Computed values

Calculations on Na1 Pd2 Pt1 Si2 (space group Imm2) with r2SCAN yield a mean Bader charge (Na) of 0.83 e, a mean Bader charge (Pd) of -0.59 e, a mean Bader charge (Pt) of -1.09 e and a mean Bader charge (Si) of 0.71 e.

With r²SCAN+rVV10, we obtain for As2 Au1 K5 (space group P6$_{3}$/mmc) a mean Bader charge (K) of 0.73 e, a mean Bader charge (Au) of -0.80 e and a mean Bader charge (As) of -1.43 e.

With r2SCAN, we obtain for Ni3 Rh1 (space group C2/m) a mean Bader charge (Ni) of 0.09 e and a mean Bader charge (Rh) of -0.28 e.

Calculations on Al3 Ce1 Eu1 O7 (space group Cmm2) with r²SCAN+U yield a mean Bader charge (Ce) of 2.18 e, a mean Bader charge (Eu) of 1.65 e, a mean Bader charge (Al) of 2.55 e and a mean Bader charge (O) of -1.64 e.

Calculations on Bi3 Ca7 N2 (space group Cmmm) with r²SCAN+rVV10 yield a mean Bader charge (Ca) of 1.37 e, a mean Bader charge (Bi) of -1.84 e and a mean Bader charge (N) of -2.03 e.

With r²SCAN+U+rVV10, we obtain for Ca1 Cs2 I6 Mn1 (space group P$\bar{3}$m1) a mean Bader charge (Cs) of 0.86 e, a mean Bader charge (Ca) of 1.49 e, a mean Bader charge (Mn) of 1.20 e and a mean Bader charge (I) of -0.73 e.

Calculations on Fe2 K1 Se3 (space group Cmcm) with r2SCAN yield a mean Bader charge (K) of 0.86 e, a mean Bader charge (Fe) of 0.86 e and a mean Bader charge (Se) of -0.86 e.

With r2SCAN, we obtain for Ag5 Mg1 Zn6 (space group Immm) a mean Bader charge (Mg) of 1.57 e, a mean Bader charge (Ag) of -0.41 e and a mean Bader charge (Zn) of 0.08 e.

With r2SCAN, we obtain for O4 Ti1 Zr1 (space group I4$_{1}$/a) a mean Bader charge (Zr) of 2.73 e, a mean Bader charge (Ti) of 2.31 e and a mean Bader charge (O) of -1.26 e.

With r²SCAN+U, we obtain for Li6Ce4F19 (space group I23) a mean Bader charge (Li) of 0.91 e, a mean Bader charge (Ce) of 2.51 e and a mean Bader charge (F) of -0.82 e.

Calculations on LaAu4Al8Ge (space group I4/mmm) with r2SCAN yield a mean Bader charge (La) of 1.53 e, a mean Bader charge (Au) of -3.52 e, a mean Bader charge (Al) of 1.80 e and a mean Bader charge (Ge) of -1.91 e.

With r2SCAN, we obtain for Ag1 Au5 Sc4 (space group P4/mmm) a mean Bader charge (Sc) of 1.67 e, a mean Bader charge (Ag) of 0.05 e and a mean Bader charge (Au) of -1.35 e.

With r²SCAN+rVV10, we obtain for Ag2 Rb2 S3 Se1 Zr1 (space group P1) a mean Bader charge (Rb) of 0.83 e, a mean Bader charge (Ag) of 0.26 e, a mean Bader charge (Zr) of 1.93 e, a mean Bader charge (Se) of -0.97 e and a mean Bader charge (S) of -1.04 e.

Calculations on La1 Pt3 S4 (space group Pm$\bar{3}$n) with r2SCAN yield a mean Bader charge (La) of 1.91 e, a mean Bader charge (Pt) of 0.18 e and a mean Bader charge (S) of -0.61 e.

Calculations on Mo3 Nb2 W3 (space group Immm) with r2SCAN yield a mean Bader charge (Nb) of 0.69 e, a mean Bader charge (W) of -0.38 e and a mean Bader charge (Mo) of -0.07 e.

With r2SCAN, we obtain for Ru1 Si1 (space group Pnma) a mean Bader charge (Ru) of -0.65 e and a mean Bader charge (Si) of 0.65 e.